Simulation summary

## a 2-atom Rh cluster on Si(111), with one H on each top Si atom, lowest form found, including any reaction with the surface
r2SCAN+rVV10 results
remark: an atom lies within the surface; the lowest form lies wholly beneath the top layer; it reacts with the surface, and a lower structure may well be missing
nearest-neighbour distance to surface Si: 2.35 Å